According to DFT-PBE, neutral As_In in AlInPAs (Pmm2, #25) (calculated in a cell of 32 atoms) has a calculated largest spacing between adjacent energy levels near the Fermi level of 0.422 eV and a calculated energy of the lowest unoccupied state relative to the highest occupied state of 0.422 eV.
According to PBE+D3(BJ), As_Te (site 1 of 2) in Zr2SSeTe2 (P3m1, #156) (1 out of 8) has a density of states N(E) averaged over approximately E_F ± 0.4 eV of 0.394 states/eV per atom.
According to DFT-PBEsol, ordered Si0.5Ge0.125Sn0.375 (P2, #3) has an a-axis lattice constant of 5.848 angstrom, a lattice parameter b of 5.902 angstrom, a length of lattice vector c of 5.861 angstrom and a lattice parameter β (conventional cell) of 90.40 °.
According to DFT-PBE, Mo2NbTi (Imm2, #44) has a v_t (polycrystal) of 2.805 km s⁻¹ and a Debye temperature Θ_D from the average sound velocity of 369.1 K.
At the MACE-MPA-0 (machine-learned potential) level, PbLiOI (C2/m, #12) shows a formation enthalpy of -1.3 eV/atom.
According to DFT-PBEsol, a rutile TiO2(110) slab (slab thickness = 9.7 Å) has a calculated minimum direct energy gap of 1.440 eV. In experiments on bulk TiO2 (rutile, P42/mnm), the smallest direct gap is 3.2 eV.
At the DFT (LDA) level, neutral V_C (site 1 of 2) in C (C2/m, #12) (vs. pure elements, 36 atoms/cell) (remark: doubtful: it includes the strain energy of another functional's geometry) shows an E_form of 8.4 eV.
According to HSE06@PBE, a β-Ga2O3(100) slab (slab thickness = 11.9 Å) has a calculated energy gap of 4.0 eV. When bulk Ga2O3 (β, C2/m) is measured, the optical gap is 4.7 eV (single crystal, (100) face, UV transmission).
According to MACE-MPA-0 (machine-learned potential), a Ca2NI(11-20) slab (R-3m, #166) (slab thickness = 7.5 Å) has a specific surface energy of 0.5 J/m2.
At the PBE+D3(BJ) level, a sheet of Ti3SnSe8 (P-3m1) (2 layers) (remark: doubtful) shows a density of states N(E) averaged over approximately E_F ± 0.2 eV of 0.209 states/eV per atom.
According to DFT-PBEsol, a wurtzite ZnTe(11-20) slab (slab thickness = 12.8 Å) has a specific surface energy of 0.3 J/m2. Experiment gives ZnTe (F-43m) a surface energy of 0.56 J/m² ((110) face, fracture energy, fracture experiments).
At the SevenNet-0 (machine-learned potential) level, a neutral Cu interstitial in Ba2SrO3 (P-3m1) (24-atom cell, from the pure elements) shows an E_form of 2.7 eV.
According to DFT-PBE, a NbGaC2(10-10) slab (P63mc, #186) (slab thickness = 11.9 Å) has a specific surface energy of 1.6 J/m2.
At the SevenNet-0+D3(BJ) (machine-learned potential) level, BiLiO3 (R-3c, #167) shows a formation enthalpy of -1.3 eV/atom.
At the LAK level, Ga_Al in B2 AlIr (1 out of 16) (remark: doubtful) shows a density of states N(E) averaged over approximately E_F ± 0.4 eV of 0.223 states/eV per atom.
According to PBE0@PBE, an Al3GaAs3Sb(010) slab (Cm, #8) (slab thickness = 10.2 Å) has a calculated minimum direct energy gap of 2.199 eV.
At the HSE06@PBE level, wurtzite ZnS shows a calculated minimum direct energy gap of 3.466 eV. Experiment gives ZnS (P63mc) a band gap of 3.91 eV (2H, 2 K, gap at Gamma).
According to MACE-MPA-0 (machine-learned potential), Ni4Fe (C2/m, #12) has a B_0 of 196 GPa.
At the DFT-PBE level, a hexagonal GeSb2Te4(10-11) slab (R-3m, #166) (slab thickness = 7.5 Å) shows an average nearest-neighbour interatomic distance of 2.837 angstrom, a film thickness (nucleus to nucleus) of 8.128 angstrom and a min. internuclear distance of 2.741 angstrom.
At the HSE06@PBE level, a thin (11-20)-oriented layer of BiKS2 (with a thickness of about 10 Å) shows a calculated minimum direct energy gap of 1.837 eV.
According to DFT-PBEsol, WV2O8 (P2, #3) (remark: doubtful: it relaxed to a cell whose proportions differ from the given one's by over 8%) has a volume per atom of 13 Å^3/atom.
At the PET-MAD-S 1.6 (machine-learned potential) level, a neutral P vacancy (site 4 of 4) in Cu4SnP10 (R3m) (30-atom cell, from the pure elements) shows an E_form of 2.0 eV.
According to DFT-PBEsol, CuCoGeSi (Pmc21, #26) has a formation enthalpy of -0.2 eV/atom.
At the PET-OMat-S (machine-learned potential) level, Fe4Sb3AsS4 (P1, #1) shows a formation enthalpy of -0.4 eV/atom.